DFT results

[PBEsol] CuAlTe2 in I-42d, Be_Al center, 1 in every 8 substituted (remark: doubtful): ΔE_sub = 0.49 eV
[r2SCAN+SOC] Hf3P in I-4, (100) surface, 10.6 Å film: theoretical VBM–CBM gap = 0.00 eV
[SevenNet-0+D3(BJ) (machine-learned potential)] BaCu6SeTe6 in P2, I_Te center (site 2 of 4), 1 in every 12 substituted: ΔE_sub = -0.69 eV
[r2SCAN+D3(BJ)-ATM] PdF4 in I4_1md, Ag_Pd center, 1 in every 8 substituted: ΔE_sub = 2.38 eV